1. P for Ge in the film (site 5, with 3 Ti, 2 Ge and 1 Si as neighbours) at a contact of amorphous Ti0.33(Si,Ge)0.67 on Si0.5Ge0.5, sample 4: HSE06 + spin-orbit coupling segregation energy E_seg from the bulk -1.42 eV, change in electron barrier height (ΔΦB,n) -0.0706 eV
2. Sb_Si in the film at the a-Ti₀.₅₀Si₀.₅₀/Si interface (sample 4, site 2, neighbors: 5 Ti, 2 Si): r²SCAN (VASP, relaxed, spin orbit: False) segregation energy E_seg from the bulk -1.21 eV, change in electron barrier height (ΔΦB,n) 0.0319 eV, added volume ΔV from the dopant 9.84 Å3
3. B_Si point defect in layer 1 of Si₀.₅Ge₀.₅/a-Ti₀.₃₃(Si,Ge)0.67 interface sample 4 (site 2, coordination environment: 2 Ti, 2 Ge, 2 Si): PET-MAD (a learned potential, unrelaxed) segregation energy E_seg from the bulk -0.138 eV
4. a-Ti₀.₅₀Si₀.₅₀/Si interface model 14 with S_Si in plane 2 (site 1, 4 Si in the first shell): PET-MAD (a learned potential, unrelaxed) segregation energy E_seg from the bulk -1.20 eV
5. a-Ti₀.₅₀Si₀.₅₀/Si interface model 23 with B_Si in plane 2 (site 1, 4 Si in the first shell): HSE06 + spin-orbit coupling segregation energy E_seg from the bulk -0.877 eV, change in electron barrier height (ΔΦB,n) 0.228 eV
6. a-Ti₀.₅₀Si₀.₅₀/Si interface model 26 with Ga_Si in plane 3 (site 1, 4 Si in the first shell): r²SCAN (our DFT code, on VASP's structure) segregation energy E_seg from the bulk -1.18 eV, change in electron barrier height (ΔΦB,n) 0.229 eV
7. sample 13 of Si₀.₅Ge₀.₅ contacted by amorphous Ti₀.₅₀(Si,Ge)0.50 with the Si atom at site 1 of plane 1 (adjacent to 2 Ge and 2 Si) replaced by Ga: r²SCAN (VASP, relaxed) segregation energy E_seg from the bulk -0.273 eV, change in electron barrier height (ΔΦB,n) 0.0924 eV, added volume ΔV from the dopant 2.37 Å3
8. sample 1 of the a-Ti₀.₆₂(Si,Ge)0.38/Si₀.₅Ge₀.₅ contact stack with S-for-Si substitution at film site 8 (next to 7 Ti and 3 Ge): PET-MAD (a learned potential, unrelaxed) segregation energy E_seg from the bulk -1.69 eV
9. sample 4 of the junction between Si₀.₅Ge₀.₅ and amorphous Ti₀.₃₃(Si,Ge)0.67 with Sb in place of Ge (atomic layer 1, site 1, first coordination shell: 1 Ti, 2 Ge, 2 Si): PET-MAD (a learned potential, unrelaxed) segregation energy E_seg from the bulk -0.462 eV
10. As for Ge in the film (site 1, with 3 Ge and 1 Si as neighbours) at a contact of amorphous Ti0.50(Si,Ge)0.50 on Si0.5Ge0.5, sample 17: PET-MAD (a learned potential, unrelaxed) segregation energy E_seg from the bulk -0.332 eV
11. a-Mo₀.₃₃Si₀.₆₇/Si interface model 1 with Al_Si in plane 2 (site 1, 4 Si in the first shell): PET-MAD (a learned potential, unrelaxed) segregation energy E_seg from the bulk -0.211 eV
12. Se for Ge in the film (site 2, with 5 Ti, 2 Ge and 1 Si as neighbours) at a contact of amorphous Ti0.50(Si,Ge)0.50 on Si0.5Ge0.5, sample 2: PET-MAD (a learned potential, unrelaxed) segregation energy E_seg from the bulk -1.94 eV
13. interstitial Se in the amorphous film of an a-Ti₀.₅₀Si₀.₅₀/Si contact (site 3, 1 Ti and 6 Si neighbors, sample 22): HSE06 + spin-orbit coupling segregation energy E_seg from the bulk -1.75 eV, change in electron barrier height (ΔΦB,n) -0.0897 eV
14. a-Ti₀.₅₀Si₀.₅₀/Si interface model 15 with As_Si in plane 2 (site 1, 4 Si in the first shell): r²SCAN (VASP, relaxed) segregation energy E_seg from the bulk -0.413 eV, change in electron barrier height (ΔΦB,n) -0.276 eV, added volume ΔV from the dopant 2.38 Å3
15. Sn for Si in plane 3 (site 1, with 4 Si as neighbours) at a contact of amorphous Ti0.50Si0.50 on Si, sample 3: r²SCAN (VASP, relaxed, force limit: 0.01, spin orbit: False) segregation energy E_seg from the bulk 0.0391 eV, change in electron barrier height (ΔΦB,n) -0.0331 eV, added volume ΔV from the dopant 9.34 Å3
16. indium replacing silicon at site 2 (surrounded by 1 Ti and 3 Si) in atomic plane 1 of sample 25 of an amorphous Ti₀.₅₀Si₀.₅₀ contact on silicon: r²SCAN (VASP, relaxed, spin orbit: False) segregation energy E_seg from the bulk -1.89 eV, change in electron barrier height (ΔΦB,n) 0.184 eV, added volume ΔV from the dopant 6.29 Å3